Simulation summary

According to PET-OMat-S (machine-learned potential), Pb2SnGeCl8 [P2/m] (remark: doubtful: the cell and its end members may not have kept one structure) has an excess enthalpy over a mechanical mixture of R-3m PbSnCl4 and R-3m PbGeCl4 of 2.348 meV atom⁻¹.